Q: What does r²SCAN+rVV10 give for Cs3ScBi2 in Ibam?
A: The CBM effective mass is 0.41 mₑ.

Q: What does r²SCAN+rVV10 give for RbBaBr$_3$ in Pnma?
A: The CBM effective mass is 0.67 mₑ.

Q: What does r²SCAN give for Sr$_2$CaIrO$_6$ in P2$_1$/c?
A: The CBM effective mass is 1.20 mₑ.

Task: estimate the r²SCAN+rVV10 result for C15H11N3O6 in P-1.
Answer: CBM effective mass 46.00 mₑ

Q: What does r²SCAN give for SrGd2Al2O7 in I4/mmm?
A: The CBM effective mass is 1.40 mₑ.

Q: What does r²SCAN give for BeAlH$_5$ in C2/c?
A: The CBM effective mass is 0.51 mₑ.

Q: What does r²SCAN+rVV10 give for CdHfBr6 in P-31c?
A: The CBM effective mass is 2.40 mₑ.

Q: What does r²SCAN give for Li$_2$MgZnCl$_6$ in R3?
A: The CBM effective mass is 0.64 mₑ.

Q: What does r²SCAN+rVV10 give for Cs2PtP2 in Cmcm?
A: The CBM effective mass is 0.75 mₑ.

Task: estimate the r²SCAN result for Gd2Ti2O7 in C2/m.
Answer: CBM effective mass 9.20 mₑ

Task: estimate the r²SCAN result for CdAlRhO$_4$ in P4$_1$22.
Answer: CBM effective mass 0.44 mₑ

Task: estimate the HSE06+SOC result for Si$_7$C in P$\bar{4}$3m.
Answer: CBM effective mass 0.23 mₑ

Task: estimate the r²SCAN+rVV10 result for Pa$_2$SeBr$_8$ in C2/m.
Answer: CBM effective mass 12.00 mₑ

Task: estimate the r²SCAN+rVV10 result for C12H10CoN6O6 in P21/c.
Answer: CBM effective mass 3.30 mₑ

Q: What does r²SCAN give for Cs$_3$Tl$_2$PuO$_6$ in C2/m?
A: The CBM effective mass is 6.00 mₑ.

Q: What does r²SCAN give for K2SbF5 in Cmcm?
A: The CBM effective mass is 1.30 mₑ.

Q: What does r²SCAN+rVV10 give for AuSbO$_4$ in Cmmm?
A: The CBM effective mass is 1.30 mₑ.

Task: estimate the r²SCAN result for RaLu2F8 in C2/m.
Answer: CBM effective mass 0.53 mₑ

Q: What does r²SCAN give for CsK2OsO4 in I-4m2?
A: The CBM effective mass is 12.00 mₑ.

Task: estimate the r²SCAN+U result for La$_2$MnGaO$_6$ in P2$_1$/c.
Answer: CBM effective mass 1.80 mₑ

Q: What does r²SCAN+rVV10 give for K$_4$I$_3$Cl in Cmmm?
A: The CBM effective mass is 0.38 mₑ.

Task: estimate the r²SCAN+U result for Ba2TbWO6 in C2/m.
Answer: CBM effective mass 0.83 mₑ

Task: estimate the r²SCAN+rVV10 result for C$_4$H$_9$N in P2$_1$/c.
Answer: CBM effective mass 1.20 mₑ

Task: estimate the r²SCAN result for K$_2$Rh$_2$GeO$_6$ in C2/m.
Answer: CBM effective mass 3.40 mₑ

Q: What does r²SCAN+rVV10 give for CaSc$_2$I$_6$ in P$\bar{1}$?
A: The CBM effective mass is 12.00 mₑ.

Q: What does r²SCAN+rVV10 give for ZnIBr in Ima2?
A: The CBM effective mass is 0.61 mₑ.

Q: What does r²SCAN give for MgZn$_2$P$_2$ in P$\bar{3}$m1?
A: The CBM effective mass is 0.24 mₑ.

Task: estimate the r²SCAN+U result for Zn$_2$Ni$_3$O$_8$ in C2/m.
Answer: CBM effective mass 1.70 mₑ

Task: estimate the r²SCAN result for Sr10N5BrCl4 in R-3m.
Answer: CBM effective mass 0.63 mₑ

Q: What does r²SCAN give for HfZr$_2$Pd$_4$Sb$_4$ in I$\bar{4}$2m?
A: The CBM effective mass is 0.40 mₑ.

Q: What does r²SCAN give for Tl$_2$MnAs$_2$S$_5$ in Cmce?
A: The CBM effective mass is 1.00 mₑ.

Task: estimate the r²SCAN+rVV10 result for K$_2$U$_2$VSe$_6$ in C2/m.
Answer: CBM effective mass 2.20 mₑ